Compound	System	Method	Remark	Desorption energy of the volatile etch product [eV]
5-coordinated surface site of GaF3 (01-12)	reaction Ga(OH)3* → Ga vacancy + Ga(OH)3(g) at a top Ga atom (originally bonded to 5 F), lateral cell area of 2.01 nm²	r²SCAN+rVV10	not checked against measurements	5.65
SnF4(001) surface	reaction Sn(SCH3)* + 3 F* → Sn vacancy + SnF3(SCH3)(g) at a top Sn atom (originally bonded to 6 F), lateral cell area of 1.65 nm²	HSE06-D3(BJ)//r²SCAN+rVV10	not checked against measurements	4.22
CoCl2(10-14) with one added CoCl2 unit	reaction Co(OCH3)2* → Co(OCH3)2(g) at the added Co atom (originally bonded to 4 Cl), 1.49 nm² cell	rev-vdW-DF2//r²SCAN+rVV10	not checked against measurements; its electronic state is in doubt	1.87
α-AlF3(01-12) at its sixfold site	reaction Al(OiPr)* + 2 F* → Al vacancy + AlF2(OiPr)(g) at a top Al atom (originally bonded to 6 F), 1.92 nm² cell	ωB97M-V//r²SCAN+rVV10	not checked against measurements	6.12
fluorinated (110) surface of rutile SnO2 bearing 9.3 F atoms per nm²	reaction Sn(SCH3)3* + F* → Sn vacancy + SnF(SCH3)3(g) at a top Sn atom (originally bonded to 5 O and 1 F), lateral cell area of 1.29 nm²	ωB97M-V//r²SCAN+rVV10	not checked against measurements; a state may be metastable; sensitive to the slab's thickness	3.63
CuCl(110)	reaction Cu(SCH3)* → Cu vacancy + Cu(SCH3)(g) at a top Cu atom (originally bonded to 3 Cl), 1.60 nm² cell	HSE06-D3(BJ)//r²SCAN+rVV10	not checked against measurements; the whole slab distorted, so it may not be the real surface	3.75
α-PdCl2(110)	reaction Pd(en)* + 2 Cl* → Pd vacancy + PdCl2(en)(g) (en = ethylenediamine) at a top Pd atom (originally bonded to 4 Cl), 1.55 nm² cell	rev-vdW-DF2//r²SCAN+rVV10	not checked against measurements	3.13
fluorinated monoclinic ZrO2(-111), with 18.0 F per nm²	reaction ZrBr2* + 2 F* → Zr vacancy + ZrF2Br2(g) at a top Zr atom (originally bonded to 6 F; already out on the surface, 6.4 Å from its lattice site), in a rebuilt form of the surface, 1.33 nm² cell	rev-vdW-DF2//r²SCAN+rVV10	not checked against measurements; the surface has many rebuilt forms, and lower ones may exist; the surface is metastable, as it has a lower form	2.14
SrF2(111) surface	reaction Sr(CO)2* + 2 F* → Sr vacancy + SrF2(CO)2(g) at a top Sr atom (originally bonded to 7 F), lateral cell area of 1.29 nm²	r²SCAN+rVV10	not checked against measurements; a state may be metastable	4.65
LaCl3(10-10) surface	reaction La(Me2amd)3* → La vacancy + La(Me2amd)3(g) (Me2amd = N,N'-dimethylacetamidinate) at a top La atom (originally bonded to 8 Cl), lateral cell area of 1.96 nm²	r²SCAN+rVV10	not checked against measurements; a state may be metastable	4.18
amorphous ZrF4	reaction Zr(OCH3)4* → Zr vacancy + Zr(OCH3)4(g) at a top Zr atom (originally bonded to 6 F), 1.39 nm² cell	RPBE//r²SCAN+rVV10	not checked against measurements; a state may be metastable; one site of one small amorphous model	0.86
Y2O3 (bixbyite), (111) surface, no adsorbates	reaction Y(CF3COO)3* + 3 H* (on O) → Y vacancy holding 3 H + Y(CF3COO)3(g) at a top Y atom (originally bonded to 5 O), lateral cell area of 1.94 nm²	r²SCAN+rVV10	not checked against measurements; a state may be metastable	6.64
fluorinated α-phase Al2O3(0001) with 10.2 F per square nanometre	reaction Al(NH2)3* → Al vacancy + Al(NH2)3(g) at a top Al atom (originally bonded to 3 F and 3 O), reconstructed surface, 1.37 nm² cell	rev-vdW-DF2//r²SCAN+rVV10	not checked against measurements; the surface has many rebuilt forms, and lower ones may exist	6.02
MnCl2(10-14) surface	reaction Mn(N2H4)* + 2 Cl* → Mn vacancy + MnCl2(N2H4)(g) at a top Mn atom (originally bonded to 5 Cl), lateral cell area of 1.58 nm²	ωB97M-V//r²SCAN+rVV10	not checked against measurements	3.04
NiF2(110) surface	reaction Ni(Me2amd)* + F* → Ni vacancy + NiF(Me2amd)(g) (Me2amd = N,N'-dimethylacetamidinate) at a top Ni atom (originally bonded to 5 F), lateral cell area of 1.20 nm²	RPBE//r²SCAN+rVV10	not checked against measurements	2.34
HfF4(100) surface	reaction Hf(CH3CN)2* + 4 F* → Hf vacancy + HfF4(CH3CN)2(g) at a top Hf atom (originally bonded to 6 F), lateral cell area of 1.52 nm²	HSE06-D3(BJ)//r²SCAN+rVV10	not checked against measurements; a state may be metastable	4.52
glassy HfOF2	reaction Hf(py)* + 4 F* → Hf vacancy + HfF4(py)(g) (py = pyridine) at a top Hf atom (originally bonded to 6 F), lateral cell area of 1.39 nm²	HSE06-D3(BJ)//r²SCAN+rVV10	not checked against measurements; a state may be metastable; one site of one small amorphous model	2.77
CaF2(111) surface	reaction CaBr2* → Ca vacancy + CaBr2(g) at a top Ca atom (originally bonded to 7 F), lateral cell area of 1.52 nm²	RPBE//r²SCAN+rVV10	not checked against measurements; a state may be metastable	4.11
β-PbF2(111)	reaction Pb(TMEDA)* + 2 F* → Pb vacancy + PbF2(TMEDA)(g) (TMEDA = tetramethylethylenediamine) at a top Pb atom (originally bonded to 7 F), 1.35 nm² cell	HSE06-D3(BJ)//r²SCAN+rVV10	not checked against measurements; the vacancy's form may be peculiar to r2SCAN+rVV10	2.99
bare Cu2O(111)	reaction CuCl(PMe3)2* + H* (on O) → Cu vacancy holding 1 H + CuCl(PMe3)2(g) at a top Cu atom (originally bonded to 1 O), 1.24 nm² cell	r²SCAN+rVV10	not checked against measurements; a state may be metastable; its electronic state is in doubt	3.25
CdF2(111) surface	reaction CdI* + F* → Cd vacancy + CdFI(g) at a top Cd atom (originally bonded to 7 F), lateral cell area of 1.50 nm²	RPBE//r²SCAN+rVV10	not checked against measurements	2.07
bare CoO(100)	reaction CoCl2(NH3)2* + 2 H* (on O) → Co vacancy holding 2 H + CoCl2(NH3)2(g) at a top Co atom (originally bonded to 5 O), 1.42 nm² cell	HSE06-D3(BJ)//r²SCAN+rVV10	not checked against measurements; a structure isn't fully relaxed; another spin state is close in energy	2.32
5-coordinated surface site of CrF3 (01-12)	reaction CrCl* + 2 F* → Cr vacancy + CrF2Cl(g) at a top Cr atom (originally bonded to 5 F), lateral cell area of 1.27 nm²	RPBE//r²SCAN+rVV10	not checked against measurements; a state may be metastable; includes a rearrangement of the surface	2.87
YF3(010) surface	reaction YBr3* → Y vacancy + YBr3(g) at a top Y atom (originally bonded to 8 F), lateral cell area of 1.66 nm²	HSE06-D3(BJ)//r²SCAN+rVV10	not checked against measurements	5.97